Calculated properties

| compound | case | functional | remark | result |
|---|---|---|---|---|
| amorphous In-Ga-Zn-O (In:Ga:Zn = 2:1:3) | O atom (neighbours Zn at 1.99 Å (which has 4 O), Zn at 2.01 Å (4 O), In at 2.13 Å (6 O), In at 2.24 Å (5 O); 3.48 Å from the defect) at an O vacancy holding one H (charge 0; as H on metal; the missing O was bonded to 2 In, 1 Ga and 1 Zn; nearest metals In at 1.7 Å, In at 1.8 Å, Ga at 2.5 Å, Zn at 2.6 Å and Zn at 3.2 Å) | r2SCAN meta-GGA | a learned potential made the glass; this form is never the stable one in HSE06 | s-projected atomic spin population (PAW sphere) 0.003 electrons; p spin population ρ<sub>p</sub> inside the atom's PAW sphere 0.049 electrons |
| amorphous In-Ga-Zn-O (In:Ga:Zn = 3:1:2) | H atom (neighbours In at 1.84 Å (which has 4 O), In at 2.25 Å (3 O); nearest O at 2.70 and 2.95 Å) at an O vacancy holding one H (charge 0; as H on metal; the missing O was bonded to 3 In; nearest metals In at 2.0 Å, In at 2.2 Å, In at 2.4 Å, Zn at 3.4 Å and Zn at 3.5 Å) | LAK on r2SCAN geometries | a learned potential made the glass; it may ionize in a larger cell; this form is never the stable one in HSE06 | s-projected atomic spin population (PAW sphere) 0.013 electrons |
| amorphous In-Ga-Zn-O (In:Ga:Zn = 1:1:2) | Zn atom (neighbours O at 1.88, 1.93 and 2.26 Å; H at 1.67 and 1.69 Å; nearest metal Ga at 2.78 Å; 1.67 Å from the defect) at an O vacancy holding two H (charge +1; as two H on metals; the missing O was bonded to 1 In and 3 Zn; nearest metals Zn at 1.8 Å, Zn at 2.1 Å, In at 2.1 Å, Zn at 2.6 Å and Zn at 3.5 Å) | r2SCAN meta-GGA | a learned potential made the glass; this form is never the stable one in HSE06 | s-projected atomic spin population (PAW sphere) -0.013 electrons; p spin population ρ<sub>p</sub> inside the atom's PAW sphere -0.009 electrons; on-site d spin population (PAW sphere) 0.102 electrons |
| underdense amorphous InGaZnO<sub>4</sub> of density 5.53 g/cm³ | In atom (neighbours O at 2.10, 2.13, 2.19, 2.22, 2.26 and 2.27 Å; nearest metal Zn at 3.06 Å; 4.82 Å from the defect) at an O vacancy (charge +1; the missing O was bonded to 3 In and 1 Ga; nearest metals Ga at 1.8 Å, In at 2.3 Å, In at 2.5 Å, In at 2.7 Å and Ga at 3.3 Å) | LAK on r2SCAN geometries | a learned potential made the glass; this form is never the stable one in HSE06 | s-projected atomic spin population (PAW sphere) 0.003 electrons; p spin population ρ<sub>p</sub> inside the atom's PAW sphere 0.003 electrons; on-site d spin population (PAW sphere) 0.001 electrons |
| amorphous ternary oxide containing indium and zinc in a mole ratio of 2 to 1 | In atom (neighbours O at 2.08, 2.10, 2.13, 2.18 and 2.23 Å; nearest metal In at 3.12 Å; 4.67 Å from the defect) at an O vacancy (charge +1; the missing O was bonded to 3 In; nearest metals In at 1.5 Å, In at 1.9 Å, In at 3.4 Å, Zn at 3.5 Å and In at 3.5 Å) | LAK on r2SCAN geometries | a learned potential made the glass; it may ionize in a larger cell; this form is never the stable one in HSE06 | s-projected atomic spin population (PAW sphere) 0.004 electrons; p spin population ρ<sub>p</sub> inside the atom's PAW sphere 0.002 electrons; on-site d spin population (PAW sphere) 0.001 electrons |
| amorphous In-Ga-Zn-O (In:Ga:Zn = 2:1:2) | Ga atom (neighbours O at 1.83, 1.85 and 1.88 Å; nearest metal Zn at 2.83 Å; 1.68 Å from the defect) with the most spin in its sphere at an O vacancy (charge +1; the missing O was bonded to 1 In, 1 Ga and 1 Zn; nearest metals Ga at 1.7 Å, Zn at 2.0 Å, In at 2.1 Å, In at 3.3 Å and Zn at 3.4 Å) | LAK on r2SCAN geometries | a learned potential made the glass; the structure isn't a minimum in HSE06; this form is never the stable one in HSE06 | s-projected atomic spin population (PAW sphere) 0.061 electrons; p spin population ρ<sub>p</sub> inside the atom's PAW sphere 0.084 electrons; on-site d spin population (PAW sphere) 0.006 electrons |
| amorphous In-Ga-Zn-O (In:Ga:Zn = 2:1:1) | Ga atom (neighbours O at 1.82, 1.83, 1.88 and 2.10 Å; H at 1.74 Å; nearest metal Ga at 2.98 Å; 1.74 Å from the defect) at an O vacancy holding two H (charge +1; as two H on metals; the missing O was bonded to 1 In, 1 Ga and 2 Zn; nearest metals In at 1.8 Å, Zn at 2.2 Å, Zn at 2.2 Å, Ga at 2.3 Å and Zn at 3.5 Å) | HSE06 on r2SCAN geometries | a learned potential made the glass; the structure isn't a minimum in HSE06; this form is never the stable one in HSE06 | s-projected atomic spin population (PAW sphere) -0.003 electrons; p spin population ρ<sub>p</sub> inside the atom's PAW sphere 0.012 electrons; on-site d spin population (PAW sphere) 0.016 electrons |
| amorphous In-Ga-Zn-O (In:Ga:Zn = 1:3:2) | O atom (neighbours Ga at 1.81 Å (which has 4 O), Ga at 1.82 Å (3 O), Zn at 1.99 Å (5 O); 2.82 Å from the defect) at an O vacancy (charge +1; the missing O was bonded to 2 Ga and 1 Zn; nearest metals Ga at 1.8 Å, Ga at 1.9 Å, Zn at 2.7 Å, Ga at 3.5 Å and Zn at 3.6 Å) | HSE06 on r2SCAN geometries | a learned potential made the glass; this form is never the stable one in HSE06 | s-projected atomic spin population (PAW sphere) 0.004 electrons; p spin population ρ<sub>p</sub> inside the atom's PAW sphere 0.059 electrons |
| amorphous In-Ga-Zn-O (In:Ga:Zn = 1:4:1) | O atom (neighbours Ga at 1.86 Å (which has 4 O), Ga at 1.88 Å (3 O), Zn at 2.12 Å (4 O), Ga at 2.19 Å (5 O); 3.27 Å from the defect) at an O vacancy (charge +1; the missing O was bonded to 1 In and 3 Ga; nearest metals Ga at 1.8 Å, Ga at 2.1 Å, Ga at 2.5 Å, In at 2.5 Å and Ga at 3.2 Å) | HSE06 on r2SCAN geometries | a learned potential made the glass; this form is never the stable one in HSE06 | s-projected atomic spin population (PAW sphere) 0.004 electrons; p spin population ρ<sub>p</sub> inside the atom's PAW sphere 0.041 electrons |
| amorphous In-Ga-Zn-O (In:Ga:Zn = 1:2:1) | Zn atom (neighbours O at 1.88, 1.93 and 1.93 Å; nearest metal Ga at 3.09 Å; 2.0 Å from the defect) at an O vacancy (charge +1; the missing O was bonded to 1 In, 1 Ga and 1 Zn; nearest metals Ga at 2.0 Å, Zn at 2.0 Å, In at 2.9 Å, Ga at 3.1 Å and Ga at 3.2 Å) | LAK on r2SCAN geometries | a learned potential made the glass; this form is never the stable one in HSE06 | s-projected atomic spin population (PAW sphere) 0.022 electrons; p spin population ρ<sub>p</sub> inside the atom's PAW sphere 0.032 electrons; on-site d spin population (PAW sphere) 0.013 electrons |
| amorphous ternary oxide containing indium and gallium in a mole ratio of 1 to 2 | O atom (neighbours Ga at 1.97 Å (which has 4 O), Ga at 2.02 Å (5 O), In at 2.17 Å (6 O), Ga at 2.24 Å (4 O); 2.66 Å from the defect) at an O vacancy (charge +1; the missing O was bonded to 3 Ga; nearest metals Ga at 1.6 Å, Ga at 1.9 Å, Ga at 2.2 Å, In at 3.2 Å and Ga at 3.7 Å) | LAK on r2SCAN geometries | a learned potential made the glass; this form is never the stable one in HSE06 | s-projected atomic spin population (PAW sphere) 0.013 electrons; p spin population ρ<sub>p</sub> inside the atom's PAW sphere 0.103 electrons |
| amorphous In-Ga-Zn-O (In:Ga:Zn = 5:1:6) | H atom (nearest O at 0.972 and 2.65 Å; its O has Zn at 2.05 Å (which has 4 O), In at 2.30 Å (5 O), In at 2.33 Å (5 O)) at an O vacancy holding two H (charge +1; as one H on metal and a hydroxyl; the missing O was bonded to 2 In and 1 Ga; nearest metals Ga at 1.9 Å, In at 2.4 Å, In at 2.5 Å, Zn at 3.2 Å and Zn at 3.7 Å) | LAK on r2SCAN geometries | a learned potential made the glass; this form is never the stable one in HSE06 | s-projected atomic spin population (PAW sphere) -0.005 electrons |
| amorphous ternary oxide containing gallium and zinc in a mole ratio of 1 to 1 | H atom (neighbours Ga at 1.62 Å (which has 3 O), Zn at 1.93 Å (3 O); nearest O at 2.77 and 2.92 Å) at an O vacancy holding one H (charge 0; as H on metal; the missing O was bonded to 2 Ga and 1 Zn; nearest metals Zn at 1.8 Å, Ga at 1.9 Å, Ga at 2.1 Å, Zn at 3.4 Å and Ga at 3.5 Å) | HSE06 on r2SCAN geometries | a learned potential made the glass; this form is never the stable one in HSE06 | s-projected atomic spin population (PAW sphere) 0.016 electrons |
| non-crystalline Ga<sub>2</sub>O<sub>3</sub> | Ga atom (neighbours O at 1.86, 1.88, 1.88 and 1.90 Å; nearest metal Ga at 2.89 Å; 4.12 Å from the defect) at an O vacancy holding one H (charge 0; as H on metal; the missing O was bonded to 2 Ga; nearest metals Ga at 1.2 Å, Ga at 2.2 Å, Ga at 3.2 Å, Ga at 3.5 Å and Ga at 3.5 Å) | HSE06 on r2SCAN geometries | a learned potential made the glass; this form is never the stable one in HSE06 | s-projected atomic spin population (PAW sphere) 0.004 electrons; p spin population ρ<sub>p</sub> inside the atom's PAW sphere 0.004 electrons; on-site d spin population (PAW sphere) 0.000 electrons |
| amorphous In-Ga-Zn oxide (In:Ga:Zn = 1:1:4) | O atom (neighbours Zn at 1.91 Å (which has 3 O), Zn at 1.97 Å (4 O), Zn at 2.01 Å (4 O), Zn at 2.03 Å (3 O); 2.7 Å from the defect) at an O vacancy (charge +1; the missing O was bonded to 4 Zn; nearest metals Zn at 1.9 Å, Zn at 2.1 Å, Zn at 2.3 Å, Zn at 3.1 Å and In at 3.5 Å) | HSE06 on r2SCAN geometries | a learned potential made the glass; this form is never the stable one in HSE06 | s-projected atomic spin population (PAW sphere) 0.011 electrons; p spin population ρ<sub>p</sub> inside the atom's PAW sphere 0.083 electrons |
| amorphous In-Ga-Zn-O (In:Ga:Zn = 4:1:1) | Zn atom (neighbours O at 1.91, 2.00, 2.03 and 2.43 Å; H at 1.81 Å; nearest metal Ga at 2.98 Å; 1.81 Å from the defect) at interstitial H (charge 0; as H on metal; nearest metals Zn at 1.8 Å, Zn at 2.3 Å, Zn at 2.3 Å, Ga at 2.3 Å and Ga at 2.5 Å) | LAK on r2SCAN geometries | a learned potential made the glass; the structure isn't a minimum in HSE06; this form is never the stable one in HSE06 | s-projected atomic spin population (PAW sphere) 0.006 electrons; p spin population ρ<sub>p</sub> inside the atom's PAW sphere 0.021 electrons; on-site d spin population (PAW sphere) 0.043 electrons |